Computed values

LaRhO<sub>3</sub> (Pbcm) by HSE06 hybrid DFT → calculated smallest valence-to-conduction band separation at the same k-point 2.26 eV, calculated E<sub>gap</sub> with SO coupling 2.22 eV, calculated density 7.84 g/cm^3, ΔE vs. competing phases 17 meV/atom; vs experiment: LaRhO3 (perovskite, Pnma): band gap 1.6 eV (approximate value), density 7.866 g/cm³ (from unit-cell volume)
Cd<sub>2</sub>Zn<sub>4</sub>(NH<sub>2</sub>)<sub>3</sub>F<sub>9</sub> (Pmn2<sub>1</sub>) by HSE06 hybrid DFT → calculated smallest valence-to-conduction band separation at the same k-point 4.63 eV, calculated E<sub>gap</sub> with SO coupling 4.63 eV, calculated density 3.84 g/cm^3, ΔE vs. competing phases 25 meV/atom
LaGdUO<sub>6</sub> (Imm2) by HSE06 hybrid DFT → calculated smallest valence-to-conduction band separation at the same k-point 3.29 eV
Ga<sub>2</sub>Al<sub>5</sub>Te<sub>10</sub> (R3) by HSE06 hybrid DFT → calculated smallest valence-to-conduction band separation at the same k-point 1.83 eV, calculated E<sub>gap</sub> with SO coupling 1.71 eV
LiScTi<sub>2</sub>N<sub>4</sub> (C2/m) by HSE06 hybrid DFT → calculated smallest valence-to-conduction band separation at the same k-point 0.63 eV, calculated density 4.31 g/cm^3, ΔE vs. competing phases 20 meV/atom
BaThS4 (P21) by HSE06 hybrid DFT → calculated smallest valence-to-conduction band separation at the same k-point 2.38 eV, calculated E<sub>gap</sub> with SO coupling 1.73 eV
Mg<sub>2</sub>NiO<sub>4</sub> (Cmmm) by HSE06 hybrid DFT → calculated smallest valence-to-conduction band separation at the same k-point 3.33 eV, calculated density 4.08 g/cm^3, ΔE vs. competing phases 59 meV/atom
LiMgInTe<sub>3</sub> (Cc) by HSE06 hybrid DFT → calculated smallest valence-to-conduction band separation at the same k-point 2.53 eV, calculated E<sub>gap</sub> with SO coupling 2.19 eV